formula & symmetry & theory & powder d_eff [pm/V] & maximum SHG coefficient d for parallel pump and harmonic polarizations [pm/V] & Miller δ [pm/V] \\
\hline
MoO3 & No. 7 & r2SCAN meta-GGA & 10.3 & 12.8 & 0.111 \\
Mg(IO3)2 & No. 4 & r2SCAN meta-GGA & 8.19 & 10.1 & 0.558 \\
Fe2Se3S & No. 6 & r2SCAN meta-GGA & 27.7 & 53.4 & 0.006 \\
MgZnTe2 & No. 122 & r2SCAN meta-GGA & 21.6 & 29.5 & 0.153 \\